According to r2SCAN+rVV10, orthorhombic Sc2S2ICl in #25 has an E above hull of 9 meV per atom, a cohesion energy of 5.00 eV/atom, a crystallographic density Dx of 3.35 g/cm^3 and a formation enthalpy with spin-orbit coupling of -2.101 eV/atom.